SnGe₃Si₃C in Pm by SG4 (remark: doubtful: it includes the strain energy of another functional's geometry) → enthalpy of formation 0.28 eV atom⁻¹
HfO₂ in Pbcn, (100)-oriented surface, 9.8 Å thin film by DFT-r2SCAN → IP 7.68 eV
Cs2Br2ClF3 in P3m1 by DFT-HSE06 → atomic volume 36.0 Å3/atom
Ba₂AgSbO₆ in I4/m by DFT-r2SCAN → atomic volume 14.6 Å3/atom
Ti4FePd3 in P4/mmm, (110) surface, 10.0 Å film by HSE12s → electronic density of states near the Fermi level (within about 0.2 eV) 0.650 states/eV per atom
La3Y2ScO6 in C2/m by DFT-r2SCAN → volumetric mass density 4.983 g/cm³, mean nearest-neighbor separation 2.199 Å, a 6.661 Å, b-axis lattice constant 11.53 Å, c-axis length 6.759 Å, interaxial angle β in the conventional cell 109.2 °
Ba₆PtAu₂Zn in R3, point defect V_Au[0] (next to 6 Ba and 1 Pt), 30-atom cell, μi = μi(pure element) by AM05 (remark: doubtful: it includes the strain energy of another functional's geometry) → defect formation energy 1.09 eV
Ir2Ni5Ga in Fmmm, (110) surface, 6.3 Å film by DFT-HSE06 (remark: doubtful: it includes the strain energy of another functional's geometry) → surface energy γ 0.96 J/m^2
BaMo₂F₈ in Immm, (010)-oriented surface, 4.2 Å thin film by WC (remark: not the ground state; doubtful: it includes the strain energy of another functional's geometry) → surface energy γ 0.11 J/m^2
Zr₄PtCu in P4/mmm, (110)-oriented surface, 4.6 Å thin film by DFT-HSE06 (remark: doubtful: it includes the strain energy of another functional's geometry) → surface energy γ 1.75 J/m^2
LaBiO₂Se in P2₁/m, (010)-oriented surface, 8.1 Å thin film by SevenNet-l3i5 (machine-learned potential) → surface energy γ 0.51 J/m^2
TlNi₃O₆ in C2/m by DFT-HSE06 → electronic density of states near the Fermi level (within about 0.2 eV) 0.466 states/eV per atom
Mg3BN3 in P4/mmm, (110) surface, 10.9 Å film by DFT-HSE06 → surface energy γ 0.75 J/m^2
La₈Ge₅Bi in I-4, point defect Ga_Ge (site 1 of 2), 1 of 10 replaced by DFT-PBEsol → substitution energy E_sub 0.94 eV
GeSe in R-3m, sheet, 3 layers by DFT (LDA) (remark: doubtful: the gap is so narrow that the bands may be inverted) → hole effective mass mh* harmonically averaged over directions 0.258 m_e
Ga7P2As3Sb2 in P1 by DFT-r2SCAN → a 4.055 Å, b-axis lattice constant 5.731 Å, c-axis length 14.64 Å